Calculated properties

crystal & case & method & remark & stable charge with the Fermi level at the VBM of monolayer MoS2 [e] & stable charge with the Fermi level at the CBM of monolayer MoS2 [e] \\
\hline
F at an S vacancy near the interface of hexagonal BN with monolayer MoS$_{2}$ & 1.5 Å into the monolayer MoS2 from interface 1 & HISS & one site in one model; shallow levels aren't counted; includes a wider rearrangement of the stack & 1 & 0.00 \\